Relaxed structures from a DFT study of these cases:
- an O vacancy with 2 N in place of 2 O beside it near the interface of monoclinic HfO2(001) on amorphous SiO2
- an O vacancy near the interface of monoclinic HfO2(001) on amorphous SiO2

They can include metastable forms and reference structures, such as a clean host or a free molecule. Learned potentials proposed many of the starting structures, and made any amorphous part.

A periodic cell (Hf50N2O175Si39, charge +4, net moment 2 μB), relaxed in r2SCAN:
266
Lattice="11.4649 0 0 0.1224 11.5557 0 0 0 26.6217" pbc="T T T"
O 0.564 4.067 0.031
O 10.507 1.795 0.116
O 1.254 6.72 0.096
O 2.953 8.622 0.09
O 7.973 8.791 0.11
O 3.465 11.306 0.083
O 6.177 4.129 0.307
O 2.81 2.273 0.539
O 9.689 5.255 0.53
O 0.646 9.267 0.477
O 7.479 0.203 0.652
Hf 5.704 11.365 0.678
O 5.398 6.986 0.751
Hf 10.029 8.982 0.964
Hf 3.513 6.794 1.113
Hf 0.806 2.195 1.205
Hf 7.795 4.443 1.224
Hf 9.153 0.742 1.408
Hf 4.759 3.155 1.39
Hf 2.441 10.094 1.539
Hf 0.136 5.521 1.576
Hf 6.835 7.936 1.638
O 1.221 0.283 1.792
O 8.332 2.64 1.821
O 3.66 4.868 1.775
O 5.887 9.681 1.9
O 10.709 7.321 2.005
O 5.507 1.422 2.395
O 7.776 6.131 2.437
O 10.17 10.646 2.427
O 0.939 3.754 2.532
O 3.323 8.338 2.587
O 8.641 8.626 2.718
O 10.855 1.712 2.751
O 6.333 3.99 2.824
O 1.75 6.272 2.752
O 3.895 10.935 2.782
O 3.558 2.812 3.249
O 10.365 5.079 3.216
O 8.186 0.519 3.318
O 1.275 9.701 3.268
O 5.912 7.535 3.484
Hf 7.168 2.249 3.675
Hf 2.651 4.577 3.679
Hf 9.528 6.941 3.688
Hf 4.891 9.322 3.747
Hf 0.36 11.517 3.661
Hf 4.004 1.017 4.034
Hf 10.887 3.304 4.144
Hf 6.355 5.646 4.148
Hf 1.791 7.915 4.131
Hf 8.708 10.259 4.104
O 1.969 0.717 4.455
O 8.884 3.008 4.508
O 4.352 5.356 4.48
O 6.696 10.003 4.47
O 11.261 7.524 4.579
O 5.897 1.265 5.064
O 1.335 3.588 5.096
O 8.251 5.89 5.099
O 10.588 10.505 5.099
O 3.678 8.206 5.175
O 11.169 1.426 5.356
O 6.617 3.732 5.389
O 2.085 6.042 5.388
O 8.985 8.347 5.374
O 4.399 10.681 5.36
O 3.626 2.012 5.923
O 1.397 8.974 5.933
O 10.523 4.352 5.955
O 8.324 11.243 5.987
O 5.994 6.551 6.059
Hf 1.624 1.704 6.282
Hf 8.505 4.011 6.32
Hf 3.97 6.322 6.341
Hf 10.882 8.607 6.339
Hf 6.314 10.949 6.289
Hf 9.941 0.385 6.745
Hf 5.35 2.7 6.717
Hf 0.795 5.04 6.739
Hf 3.154 9.618 6.748
Hf 7.74 7.311 6.754
O 8.992 2.191 7.146
O 4.386 4.485 7.146
O 6.746 9.088 7.09
O 11.344 6.836 7.23
O 2.232 11.435 7.159
O 6.239 1.015 7.697
O 1.669 3.351 7.706
O 8.617 5.632 7.75
O 4.06 7.923 7.796
O 10.941 10.234 7.751
O 0.15 1.258 7.942
O 4.814 10.494 7.939
O 7.043 3.601 7.987
O 2.481 5.912 8.016
O 9.383 8.191 8.048
O 2.028 9.23 8.538
O 4.264 2.357 8.589
O 11.168 4.704 8.599
O 8.933 0.08 8.652
O 6.73 7.015 8.701
Hf 7.912 1.843 8.906
Hf 3.338 4.166 8.925
Hf 5.771 8.792 8.896
Hf 1.127 11.051 8.892
Hf 10.223 6.477 9.009
Hf 4.713 0.524 9.317
Hf 0.1 2.887 9.309
Hf 7.132 5.163 9.401
Hf 2.584 7.486 9.396
Hf 9.462 9.789 9.424
O 7.481 9.592 9.706
O 5.12 4.855 9.831
O 2.714 0.06 9.906
O 9.615 2.477 9.862
O 0.588 7.063 9.91
O 6.595 0.796 10.287
O 1.99 3.09 10.285
O 8.983 5.349 10.364
O 4.501 7.69 10.429
O 11.369 10.028 10.435
O 0.37 0.991 10.464
O 7.316 3.263 10.545
O 5.206 10.165 10.467
O 2.859 5.527 10.6
O 9.706 7.897 10.734
O 4.296 1.49 11.159
O 2.254 8.884 11.17
O 11.248 3.833 11.251
Hf 2.25 1.395 11.434
O 9.115 10.719 11.389
O 6.749 6.04 11.532
Hf 9.197 3.649 11.59
Hf 4.766 5.792 11.616
Hf 0.168 8.118 11.586
Hf 7.103 10.459 11.59
Hf 6.133 2.163 11.825
Hf 4.045 9.196 11.813
Hf 10.782 0.062 11.885
Hf 1.515 4.6 12.015
O 7.242 8.68 12.308
Hf 8.369 7.044 12.382
O 5.054 3.861 12.474
O 1.536 6.815 12.46
O 9.666 1.593 12.798
O 2.568 2.968 12.804
O 7.192 0.61 12.886
N 0.989 0.68 12.986
O 7.658 3.012 13.048
O 0.406 9.641 13.042
O 5.164 10.642 12.962
O 9.32 5.029 13.061
O 10.529 7.138 13.118
O 4.062 7.612 13.059
O 3.291 5.314 13.277
O 4.779 1.694 13.623
Si 3.989 3.217 13.565
O 0.444 4.833 13.631
Si 2.722 6.801 13.57
Si 8.262 1.626 13.654
Si 10.565 5.654 13.933
N 1.244 9.878 14.047
Si 4.897 0.132 14.212
O 8.15 7.084 14.345
Si 0.655 0.053 14.486
O 10.667 11.197 14.812
O 3.636 11.234 14.891
O 2.144 7.358 14.977
O 3.857 3.578 15.081
O 8.147 1.532 15.259
O 5.984 0.17 15.383
O 10.391 5.506 15.524
Si 1.462 8.735 15.456
O 8.841 9.344 15.514
Si 8.229 7.825 15.771
O 11.374 8.803 15.823
O 1.342 0.44 15.883
Si 10.243 10.01 15.92
Si 6.812 1.301 16.221
Si 2.817 11.165 16.287
O 5.971 2.686 16.358
O 6.762 7.887 16.404
O 2.396 9.592 16.441
Si 4.606 3.562 16.511
O 4.837 5.116 16.843
O 9.128 7.136 16.947
Si 10.292 6.019 17.065
O 10.289 10.623 17.382
O 3.429 0.259 17.531
O 3.521 2.907 17.491
O 0.231 6.715 17.492
O 4.558 7.685 17.622
O 7.132 0.737 17.685
Si 6.056 8.31 17.791
O 6.251 9.9 17.878
Si 4.209 6.128 17.955
O 2.623 5.96 18.063
O 10.027 4.866 18.2
Si 3.098 1.637 18.378
O 1.526 1.619 18.683
Si 1.251 6.466 18.733
Si 7.012 11.047 18.73
Si 10.091 10.676 19.002
O 6.631 7.694 19.186
O 4.928 5.696 19.329
O 8.49 10.645 19.279
O 10.697 0.459 19.512
O 1.48 7.836 19.541
O 4.039 1.679 19.659
Si 10.726 4.494 19.659
O 0.632 5.354 19.718
O 10.837 9.42 19.708
Si 0.391 1.533 19.849
O 11.099 2.946 19.869
O 5.994 11.35 19.942
Si 6.127 6.455 20.097
O 7.371 5.476 20.345
Si 0.79 9.008 20.397
O 1.831 10.258 20.411
Si 4.852 0.776 20.72
O 9.798 4.882 20.924
O 1.187 1.113 21.221
O 5.846 1.734 21.538
O 5.479 6.848 21.546
O 3.68 0.047 21.6
Si 8.335 5.022 21.559
Si 2.191 11.335 21.586
O 0.562 8.556 21.948
O 5.202 4.211 22.03
O 7.753 3.607 22.153
Si 6.255 3.024 22.386
Si 5.048 5.716 22.615
O 8.314 6.174 22.727
O 1.678 10.677 23.004
O 3.562 5.865 23.203
Si 0.761 9.355 23.34
O 6.079 2.521 23.931
O 6.008 5.809 23.917
Si 7.408 6.576 24.016
O 10.785 9.726 23.964
O 10.167 0.63 24.329
O 1.687 4.571 24.299
O 7.127 8.139 24.269
O 11.184 2.938 24.417
O 1.427 8.434 24.514
O 8.294 10.39 24.52
O 3.551 1.464 24.597
Si 3.163 5.094 24.558
O 10.721 5.474 24.74
Si 9.832 10.704 24.799
Si 4.841 2.44 24.929
O 4.15 3.911 25.044
Si 0.307 4.301 25.036
Si 11.096 1.563 25.207
Si 7.293 9.381 25.295
O 8.151 6.008 25.358
O 1.148 1.078 25.697
O 5.959 10.153 25.743
O 3.196 6.156 25.802
Si 9.706 6.174 25.774
Si 2.788 1.088 25.977
O 10.198 7.67 26.028
Si 1.476 8.254 26.104
O 5.245 1.798 26.39
O 10.006 10.714 26.431

A periodic cell (Hf50N2O175Si39, charge -1, net moment 1 μB), relaxed in r2SCAN:
266
Lattice="11.4649 0 0 0.1224 11.5557 0 0 0 26.6217" pbc="T T T"
O 10.481 1.835 0.114
O 0.524 4.084 0.056
O 2.857 8.644 0.086
O 7.918 8.832 0.124
O 3.439 11.322 0.096
O 1.148 6.735 0.188
O 6.139 4.168 0.316
O 2.763 2.297 0.515
O 9.618 5.296 0.525
O 0.566 9.309 0.502
O 7.437 0.247 0.633
Hf 5.662 11.401 0.705
O 5.423 7.019 0.774
Hf 3.511 6.778 0.96
Hf 9.976 9.014 0.988
Hf 0.766 2.229 1.235
Hf 7.745 4.484 1.262
Hf 9.106 0.784 1.42
Hf 4.712 3.19 1.402
Hf 0.11 5.585 1.587
Hf 2.384 10.093 1.558
O 3.59 4.89 1.749
Hf 6.798 7.984 1.698
O 1.179 0.315 1.788
O 8.291 2.678 1.82
O 5.835 9.728 1.902
O 10.608 7.353 2.008
O 5.452 1.437 2.374
O 10.108 10.683 2.406
O 0.887 3.772 2.545
O 7.724 6.16 2.472
O 3.267 8.352 2.569
O 10.795 1.738 2.748
O 8.592 8.664 2.742
O 6.274 4.01 2.836
O 1.661 6.273 2.807
O 3.832 10.958 2.793
O 3.515 2.842 3.238
O 10.303 5.111 3.23
O 8.122 0.552 3.302
O 1.21 9.726 3.258
O 5.869 7.576 3.515
Hf 7.113 2.284 3.712
Hf 2.593 4.615 3.705
Hf 9.472 6.966 3.735
Hf 0.304 11.549 3.674
Hf 4.812 9.345 3.772
Hf 3.945 1.045 4.053
Hf 1.746 7.933 4.14
Hf 8.636 10.294 4.127
Hf 10.833 3.346 4.168
Hf 6.298 5.679 4.195
O 1.911 0.748 4.438
O 8.827 3.03 4.511
O 4.298 5.386 4.473
O 6.626 10.027 4.472
O 11.204 7.548 4.58
O 5.839 1.299 5.056
O 1.286 3.629 5.094
O 8.198 5.922 5.125
O 10.519 10.548 5.067
O 3.619 8.238 5.169
O 11.12 1.46 5.347
O 6.568 3.756 5.4
O 2.037 6.075 5.401
O 8.929 8.383 5.397
O 4.348 10.715 5.371
O 3.566 2.027 5.914
O 1.331 9.012 5.898
O 10.467 4.373 5.96
O 8.246 11.278 5.958
O 5.933 6.562 6.077
Hf 1.561 1.718 6.309
Hf 6.246 10.943 6.339
Hf 8.446 4.031 6.367
Hf 3.901 6.333 6.386
Hf 10.825 8.625 6.374
Hf 9.864 0.412 6.755
Hf 5.29 2.704 6.755
Hf 0.745 5.06 6.787
Hf 7.674 7.342 6.828
Hf 3.075 9.642 6.772
O 8.928 2.219 7.149
O 4.317 4.48 7.115
O 6.669 9.109 7.111
O 2.175 11.471 7.137
O 11.313 6.868 7.246
O 6.176 1.009 7.699
O 1.609 3.34 7.693
O 10.854 10.27 7.691
O 8.552 5.628 7.776
O 3.977 7.939 7.773
O 0.071 1.267 7.938
O 6.979 3.592 7.995
O 2.424 5.891 8.01
O 4.733 10.497 7.981
O 9.332 8.186 8.063
O 1.93 9.258 8.471
O 8.809 0.087 8.574
O 4.214 2.359 8.592
O 11.121 4.712 8.6
O 6.668 7.042 8.705
Hf 1.055 11.095 8.933
Hf 7.824 1.854 8.957
Hf 3.296 4.179 8.957
Hf 5.641 8.81 8.995
Hf 10.224 6.522 9.1
Hf 0.051 2.878 9.342
Hf 4.622 0.516 9.408
Hf 7.115 5.182 9.432
Hf 2.487 7.54 9.434
Hf 9.382 9.835 9.442
O 5.101 4.878 9.745
O 7.372 9.564 9.723
O 9.55 2.48 9.842
O 2.638 0.087 9.913
O 0.538 7.027 9.956
O 6.503 0.841 10.328
O 1.928 3.142 10.267
O 11.298 10.086 10.286
O 8.979 5.383 10.411
O 4.413 7.709 10.385
O 0.34 1.013 10.495
O 7.273 3.299 10.574
O 2.858 5.537 10.591
O 5.084 10.184 10.58
O 9.702 7.933 10.753
O 2.156 8.851 11.008
O 4.195 1.517 11.193
O 11.173 3.862 11.227
O 8.991 10.883 11.206
Hf 2.143 1.413 11.517
Hf 4.759 5.885 11.545
O 6.751 6.094 11.453
Hf 9.136 3.594 11.616
Hf 7.021 10.44 11.621
Hf 0.213 8.245 11.769
Hf 6.007 2.158 11.943
Hf 1.405 4.699 11.961
Hf 10.85 11.451 11.986
Hf 3.815 9.206 12.104
Hf 8.445 7.036 12.34
O 7.414 8.708 12.359
O 5.008 3.962 12.478
O 1.545 6.755 12.487
O 9.659 1.611 12.813
O 2.497 3.09 12.758
O 11.02 9.72 12.817
O 7.24 0.536 12.908
O 4.286 7.401 12.922
N 1.021 0.614 13.052
O 7.615 2.974 13.068
O 9.276 4.939 13.108
O 10.537 7.007 13.116
O 5.219 10.538 13.069
O 3.233 5.364 13.355
Si 3.742 3.802 13.519
O 5.011 1.636 13.623
O 0.407 4.715 13.645
Si 2.727 7.09 13.618
N 2.448 8.925 13.635
Si 8.253 1.591 13.651
Si 10.549 5.556 13.938
Si 4.97 0.142 14.223
O 8.194 7.021 14.342
Si 0.407 0.816 14.638
O 10.66 11.355 14.856
O 3.648 11.483 14.871
O 3.827 3.428 15.039
O 2.288 7.086 15.221
Si 1.874 8.713 15.215
O 8.134 1.54 15.27
O 9.113 9.245 15.443
O 6.02 0.065 15.462
O 10.4 5.418 15.549
O 0.287 8.953 15.494
Si 8.355 7.82 15.715
Si 10.524 9.982 15.751
O 1.295 0.382 15.955
Si 6.813 1.26 16.211
Si 2.823 11.189 16.204
O 5.96 2.642 16.386
Si 4.593 3.508 16.441
O 6.885 8.009 16.351
O 2.627 9.593 16.372
O 4.809 5.088 16.704
O 9.135 7.069 16.957
Si 10.302 5.962 17.062
O 10.495 10.393 17.325
O 3.419 0.259 17.51
O 3.535 2.932 17.504
O 0.212 6.681 17.539
O 4.645 7.642 17.54
O 7.163 0.745 17.705
Si 6.122 8.307 17.724
Si 4.242 6.097 17.841
O 6.236 9.893 17.925
O 2.668 5.956 18.087
O 10.035 4.802 18.214
Si 3.134 1.622 18.339
O 1.574 1.683 18.717
Si 1.27 6.409 18.728
Si 7.073 11.03 18.705
Si 10.186 10.578 18.887
O 6.695 7.645 19.112
O 5.019 5.616 19.182
O 8.575 10.59 19.164
O 10.769 0.388 19.399
O 4.101 1.636 19.618
O 1.475 7.733 19.622
Si 10.743 4.43 19.658
O 0.679 5.243 19.69
Si 0.413 1.48 19.821
O 10.863 9.375 19.753
O 11.063 2.869 19.913
Si 6.162 6.401 19.995
O 6.11 11.335 19.976
O 7.404 5.433 20.309
Si 0.805 8.942 20.433
O 1.882 10.164 20.432
Si 4.906 0.748 20.687
O 9.824 4.859 20.931
O 1.187 1.022 21.202
O 5.458 6.804 21.417
O 5.872 1.722 21.527
Si 8.352 5.021 21.549
O 3.718 0.014 21.561
Si 2.229 11.271 21.578
O 5.221 4.189 21.971
O 0.554 8.533 21.994
O 7.763 3.616 22.173
Si 6.261 3.013 22.384
Si 5.03 5.703 22.526
O 8.309 6.216 22.673
O 1.733 10.627 23.01
O 3.544 5.834 23.091
Si 0.749 9.353 23.377
O 6.002 5.843 23.813
O 6.061 2.492 23.916
O 10.776 9.827 23.93
Si 7.394 6.613 23.972
O 10.11 0.703 24.34
O 7.102 8.171 24.258
O 11.237 2.981 24.422
O 1.702 4.688 24.357
O 8.273 10.402 24.506
O 3.525 1.437 24.595
Si 3.216 5.187 24.552
O 1.322 8.415 24.571
O 10.7 5.497 24.759
Si 9.802 10.76 24.804
Si 4.803 2.439 24.91
O 4.135 3.899 24.929
Si 0.329 4.359 25.069
Si 11.081 1.608 25.215
O 8.133 6.019 25.289
Si 7.26 9.411 25.308
O 1.115 1.055 25.669
O 3.44 6.234 25.704
O 5.929 10.199 25.726
Si 9.669 6.211 25.775
Si 2.749 1.091 25.982
O 10.116 7.724 26.001
Si 1.36 8.22 26.176
O 5.207 1.835 26.381
O 9.964 10.757 26.423

A periodic cell (Hf50N2O175Si39, charge -2), relaxed in r2SCAN:
266
Lattice="11.4649 0 0 0.1224 11.5557 0 0 0 26.6217" pbc="T T T"
O 10.498 1.824 0.105
O 0.523 4.076 0.055
O 2.868 8.631 0.084
O 7.929 8.822 0.12
O 3.456 11.317 0.085
O 1.145 6.73 0.173
O 6.174 4.167 0.31
O 2.78 2.294 0.499
O 9.629 5.301 0.509
O 0.58 9.311 0.492
O 7.449 0.237 0.632
Hf 5.673 11.397 0.733
O 5.432 7.02 0.774
Hf 3.523 6.773 0.991
Hf 9.992 9.008 0.989
Hf 0.783 2.225 1.23
Hf 7.774 4.475 1.268
Hf 9.123 0.773 1.418
Hf 4.747 3.186 1.4
Hf 0.135 5.582 1.589
Hf 2.412 10.087 1.558
Hf 6.82 7.965 1.703
O 1.209 0.311 1.772
O 8.317 2.667 1.808
O 3.629 4.879 1.75
O 5.878 9.719 1.909
O 10.632 7.346 1.994
O 5.483 1.429 2.361
O 10.136 10.673 2.393
O 0.923 3.764 2.54
O 7.752 6.151 2.473
O 3.302 8.351 2.567
O 10.818 1.734 2.721
O 8.62 8.653 2.733
O 6.304 3.998 2.833
O 1.71 6.269 2.784
O 3.878 10.954 2.773
O 3.552 2.833 3.232
O 10.338 5.109 3.22
O 8.151 0.542 3.298
O 1.248 9.72 3.251
O 5.893 7.561 3.512
Hf 7.152 2.28 3.72
Hf 2.63 4.605 3.711
Hf 9.506 6.963 3.737
Hf 0.335 11.547 3.659
Hf 4.846 9.339 3.779
Hf 3.985 1.038 4.059
Hf 8.667 10.282 4.127
Hf 10.87 3.336 4.165
Hf 6.338 5.668 4.208
Hf 1.786 7.926 4.15
O 1.954 0.731 4.423
O 8.863 3.037 4.49
O 4.34 5.364 4.477
O 6.663 9.993 4.479
O 11.244 7.55 4.557
O 5.883 1.291 5.046
O 10.556 10.536 5.04
O 1.327 3.617 5.091
O 8.246 5.911 5.121
O 3.664 8.229 5.166
O 11.153 1.446 5.279
O 6.612 3.751 5.399
O 2.082 6.066 5.392
O 8.97 8.372 5.385
O 4.396 10.71 5.37
O 3.611 2.026 5.907
O 1.378 8.995 5.898
O 8.282 11.251 5.948
O 10.51 4.348 5.955
O 5.985 6.558 6.076
Hf 1.593 1.699 6.297
Hf 8.486 4.029 6.373
Hf 3.948 6.323 6.396
Hf 10.865 8.619 6.373
Hf 6.295 10.911 6.354
Hf 9.92 0.401 6.724
Hf 5.335 2.69 6.762
Hf 0.787 5.044 6.802
Hf 7.731 7.337 6.843
Hf 3.124 9.629 6.793
O 8.935 2.19 7.097
O 4.398 4.481 7.14
O 6.739 9.094 7.144
O 2.22 11.457 7.124
O 11.343 6.849 7.205
O 10.919 10.277 7.641
O 6.23 0.992 7.685
O 1.679 3.318 7.7
O 0.079 1.288 7.811
O 8.602 5.619 7.775
O 4.051 7.919 7.761
O 7.029 3.591 8.007
O 2.485 5.875 8.008
O 4.808 10.458 7.99
O 9.391 8.198 8.054
O 2.022 9.228 8.477
O 8.887 0.066 8.568
O 4.271 2.337 8.581
O 11.178 4.711 8.58
O 6.733 7.014 8.719
Hf 7.922 1.829 8.93
Hf 1.059 11.065 8.924
Hf 3.359 4.167 8.98
Hf 5.695 8.772 9.049
Hf 10.268 6.506 9.08
Hf 0.159 2.841 9.327
Hf 4.705 0.493 9.395
Hf 2.563 7.519 9.449
Hf 7.138 5.171 9.468
Hf 9.467 9.837 9.496
O 9.632 2.506 9.79
O 5.141 4.82 9.843
O 7.43 9.531 9.796
O 0.59 7.018 9.887
O 2.877 11.528 9.858
O 0.504 1.04 10.239
O 11.379 9.891 10.174
O 6.62 0.778 10.292
O 2.051 3.151 10.299
O 4.497 7.587 10.331
O 8.999 5.371 10.422
O 7.359 3.235 10.556
O 2.871 5.543 10.601
O 5.134 10.149 10.642
O 9.714 7.876 10.723
O 2.221 8.824 11.055
O 4.328 1.493 11.159
O 11.275 3.85 11.227
O 9.083 10.904 11.286
Hf 2.186 1.25 11.406
O 6.751 6.072 11.518
Hf 9.261 3.591 11.597
Hf 4.734 5.894 11.614
Hf 0.189 8.231 11.655
Hf 7.108 10.438 11.661
Hf 6.137 2.165 11.825
Hf 1.573 4.574 12.015
Hf 3.703 9.537 12.171
O 4.976 3.805 12.445
Hf 8.462 6.991 12.379
O 7.574 8.732 12.43
O 1.511 6.804 12.491
N 0.791 0.49 12.721
O 2.532 2.869 12.829
Hf 10.495 11.378 12.793
O 10.923 9.511 12.861
O 7.301 0.73 12.951
O 9.62 1.894 12.959
O 4.058 7.653 12.967
O 7.465 3.172 13.096
O 9.364 4.845 13.14
O 10.51 6.948 13.107
O 5.474 10.579 13.12
O 3.316 5.362 13.249
Si 3.978 3.077 13.528
Si 2.73 6.852 13.562
Si 2.093 11.277 13.623
O 4.818 1.609 13.717
O 0.516 4.711 13.665
Si 8.202 1.9 13.758
N 2.213 9.571 13.769
Si 10.627 5.515 13.923
Si 5.167 0.078 14.332
O 8.069 6.87 14.362
O 10.109 11.175 14.755
O 3.855 3.551 15.033
O 2.227 7.285 15.047
O 1.879 0.33 15.197
Si 1.676 8.841 15.204
O 6.368 0.332 15.373
O 8.209 1.988 15.387
O 4.305 10.907 15.368
O 10.471 5.407 15.541
O 11.552 8.947 15.501
O 8.929 9.013 15.673
Si 8.174 7.59 15.779
Si 10.263 9.919 15.753
Si 2.956 11.064 16.218
Si 6.926 1.519 16.291
O 6.697 7.827 16.395
O 5.921 2.783 16.505
Si 4.531 3.624 16.473
O 2.366 9.585 16.506
O 4.713 5.2 16.77
O 8.884 6.739 16.998
Si 10.212 5.838 17.063
O 10.38 10.461 17.298
O 3.445 2.992 17.481
O 3.165 0.304 17.575
O 11.48 6.701 17.615
O 4.491 7.778 17.619
Si 6.015 8.364 17.733
O 7.196 0.876 17.755
O 6.281 9.954 17.799
Si 4.111 6.216 17.879
O 2.528 6.028 18.025
O 10.041 4.628 18.18
Si 3 1.714 18.338
O 1.45 1.853 18.74
Si 1.142 6.421 18.734
Si 7.048 11.096 18.658
Si 10.124 10.614 18.869
O 4.851 5.754 19.248
O 6.555 7.769 19.167
O 8.518 10.639 19.189
O 10.73 0.411 19.389
O 3.989 1.695 19.605
O 1.377 7.724 19.644
Si 10.688 4.397 19.671
O 0.627 5.209 19.686
O 10.805 9.408 19.735
Si 0.341 1.509 19.863
O 6.004 11.369 19.876
Si 6.049 6.498 20.027
O 10.961 2.862 20.081
O 7.292 5.506 20.276
Si 0.733 8.959 20.43
O 1.836 10.158 20.42
Si 4.833 0.787 20.628
O 9.732 4.943 20.865
O 1.155 1.011 21.201
O 3.682 0.021 21.521
O 5.817 1.758 21.455
Si 8.265 5.075 21.494
O 5.411 6.865 21.485
Si 2.199 11.261 21.563
O 5.17 4.223 21.968
O 0.494 8.552 21.992
O 7.704 3.65 22.098
Si 6.211 3.035 22.338
Si 4.998 5.728 22.563
O 8.249 6.249 22.637
O 1.727 10.616 22.999
O 3.517 5.856 23.131
Si 0.736 9.351 23.381
O 5.989 5.835 23.837
O 6.045 2.483 23.863
O 10.771 9.826 23.942
Si 7.375 6.624 23.971
O 10.11 0.699 24.335
O 7.078 8.178 24.262
O 11.229 2.975 24.418
O 1.71 4.652 24.367
O 8.268 10.399 24.507
O 3.537 1.429 24.584
Si 3.212 5.173 24.581
O 1.329 8.413 24.563
O 10.714 5.498 24.747
Si 9.795 10.761 24.81
Si 4.815 2.429 24.899
O 4.152 3.892 24.921
Si 0.326 4.349 25.07
Si 11.09 1.599 25.209
O 8.153 6.026 25.258
Si 7.256 9.412 25.32
O 1.129 1.046 25.645
O 3.436 6.208 25.737
O 5.928 10.201 25.738
Si 9.683 6.218 25.763
Si 2.762 1.085 25.974
O 10.128 7.731 25.984
Si 1.37 8.216 26.173
O 5.234 1.835 26.365
O 9.967 10.757 26.423
